Simulation summary

Formula  Space group  Functional  Result
rhombohedral ZnAlPS  R3m  DFT-r2SCAN  energy above hull 0.0 meV/atom; cohesive energy 3.72 eV/atom; density 3.22 g/cm³
orthorhombic MgFeSiO₄  Pnma  r²SCAN+U  volume 10.7 Å³/atom
orthorhombic Y₂IrPdSi₄  Amm2  DFT-r2SCAN  formation energy -0.93 eV/atom
hexagonal Mg₆NiIn₂  P6̄2m  DFT-r2SCAN  nearest neighbours (Mg–Ni) 2.59 Å; nearest neighbours (Mg–In) 3.05 Å
Ca2PdSi  R3m  r²SCAN+rVV10  interband ε2 (3 eV) 3.7; interband ε2 (5 eV) 5.1
Tl3Fe2Cl8  P-1  r²SCAN+U+rVV10  site moments (Fe) 3.71 μB
monoclinic ZrPd₅  C2/m  DFT-r2SCAN  volume 15.7 Å³/atom
hexagonal Hf₃Ir₂CuAl₃  P6̄2m  DFT-r2SCAN  plasma frequency 3.50 eV; rms Fermi velocity 6.00 ×10⁵ m/s; resistivity times mean free path 26.2 ×10⁻¹⁶ Ω m²; lowest plasma frequency 1.17 eV; highest plasma frequency 5.83 eV; resistivity times mean free path along best axis 9.91 ×10⁻¹⁶ Ω m²
tetragonal LuFe₄Ge₂  P4₂/mnm  DFT-r2SCAN  plasma frequency 3.41 eV; rms Fermi velocity 3.67 ×10⁵ m/s; resistivity times mean free path 18.3 ×10⁻¹⁶ Ω m²; lowest plasma frequency 3.13 eV; highest plasma frequency 3.92 eV; resistivity times mean free path along best axis 15.4 ×10⁻¹⁶ Ω m²
monoclinic Pd₂AgGa₆  C2/m  DFT-r2SCAN  interband ε2 (0.5 eV) 36; interband ε2 (0.75 eV) 29; interband ε2 (1 eV) 34; interband ε2 (1.25 eV) 38; interband ε2 (1.5 eV) 33; interband ε2 (2 eV) 28
triclinic Cu₅Au₄  P1̄  DFT-r2SCAN  formation energy -0.01 eV/atom
triclinic CuMn₂(AsO₄)₂  P1̄  r²SCAN+U  energy above hull 0.0 meV/atom; density 4.53 g/cm³
monoclinic K₂PaTiTe₄  P2/m  DFT-HSE06  calculated band gap 0.81 eV
tetragonal Pd₂PtZn  P4/mmm  DFT-r2SCAN  states at the Fermi level per eV per atom of its element (Pd 4d) 0.37; states at the Fermi level per eV per atom of its element (Pt 5d) 0.88; states at the Fermi level per eV per atom of its element (Zn 3d) 0.007
monoclinic Li₂PbZnO₄  P2/m  DFT-r2SCAN  hole mass (along b) 1.1 m_e; hole mass (at 8° from [101]) 1.7 m_e; hole mass (at 9° from [10−1]) 7.6 m_e
barium tungstate-II  -  DFT-r2SCAN  mean Bader charge (Ba) 1.66 e; mean Bader charge (W) 3.06 e; mean Bader charge (O) -1.18 e